Computed values

Formula  System  Functional  Remark  Segregation energy at the most stable site, relative to a substitutional site in bulk RhAl (negative = favorable segregation) [eV]
Zr substituting for Al at the Σ3 (111)[1-10] symmetric tilt grain boundary in CsCl-type RhAl  one solute atom per 0.61 nm²  DFT (PBEsol)  not checked against measurements  -0.29